Calculated properties

DFT-r2SCAN gives Cl substituting for Si at the coincidence interface of Si-terminated CoSi2(111) with Ta-terminated WC-type TaN(0001) (most stable site, one solute atom per 0.86 nm², matched at 7:12 surface cells, rotated by 10.9°, TaN strained by -2.2% and -2.2%) (remark: an idealized interface, with no sites tried inside the TaN) a d_min(Cl-Co) at the Cl solute of 2.18 Å, a d_min(Cl-Ta) at the Cl solute of 2.34 Å, a d_min(Cl-Si) at the Cl solute of 2.67 Å, a Cl solute charge from Bader analysis of -0.73 e and a V_Voronoi of the Cl solute of 14.2 Å³.